DFT results

| formula | space group | system | functional | calculated E$_{gap}$ [eV] |
|---|---|---|---|---|
| TiIrRhPt | Pmmm | ε_[100] = -3%, uniaxial | DFT-HSE06 | 0.00 |
| Li2BaTiO4 | I-42m | +1.5% uniaxial strain along [001] | WC | 4.38 |
| Mg$_{3}$Cd$_{3}$Se$_{5}$Te | P3m1 | ε_[0001] = -2.4%, uniaxial | vdW-DF2 | 0.24 |
| Zr$_{3}$S$_{4}$Te$_{2}$ | P3m1 | biaxial ε$_{∥}$ = -2%, (0001) plane | HSE12s | 0.00 |
| Zr3InN | Pm-3m | - | mTASK | 0.00 |
| HfZr$_{3}$V$_{4}$Ge$_{4}$ | I4mm | - | AM05 | 0.00 |
| MgHgBeS$_{3}$ | Imm2 | - | DFT-r2SCAN | 1.98 |
| BeZn$_{3}$S$_{2}$Se$_{2}$ | Cmm2 | biaxial ε$_{∥}$ = +1%, (001) plane | DD-PBE0 | 3.36 |